{"formula": "Mo2RuIr5Al4", "sg": "I4/mmm, no. 139", "case": "-0.8% [100] uniaxial strain", "xc": "PBEsol", "density of states within about 0.4 eV of the Fermi level [states/eV per atom]": 0.323, "energy relative to the unstrained cell [meV/atom]": 0.963, "uniaxial stress, positive in tension [GPa]": -2.865}
{"formula": "HfTaNb7", "sg": "Cm", "xc": "WC", "density of states within about 0.4 eV of the Fermi level [states/eV per atom]": 1.414}
{"formula": "CaLaRhPd", "sg": "C2, no. 5", "xc": "r2SCAN+SOC", "density of states within about 0.4 eV of the Fermi level [states/eV per atom]": 0.352}
{"formula": "CaY2Pt3", "sg": "P4/mmm, no. 123", "xc": "MS-B86bl", "density of states within about 0.4 eV of the Fermi level [states/eV per atom]": 0.461}